## Rh₂LaSbAs (space group No. 129)
GGA-PBEsol results
formation energy from the elements: -0.9 eV/atom